* NaSi2P3 [Cmc21], temperature: 300: Boltzmann equation in r²SCAN mean lattice thermal conductivity in r2SCAN at 300 K 4.79 W/(m K), lattice thermal conductivity in its worst direction at 300 K by the Boltzmann equation in r2SCAN 4.12 W/(m K), ratio of the best direction's lattice thermal conductivity to the worst's at 300 K by the Boltzmann equation in r2SCAN 1.33, mean width of the phonons, as a share of their frequency, at 300 K by the Boltzmann equation in r2SCAN 2.35 %, share of the lattice thermal conductivity that is tunnelling between modes at 300 K by the Boltzmann equation in r2SCAN 6.09 %